First-principles data

compound	symmetry	theory	refractive index at 589 nm at 26° to the c axis	n (E ∥ b, λ = 589 nm)	refractive index n at 22° from [100] (λ = 589 nm)
C13H12N4O4	P21	r2SCAN+rVV10 shifted to the HSE06 gap	1.72	1.93	2.32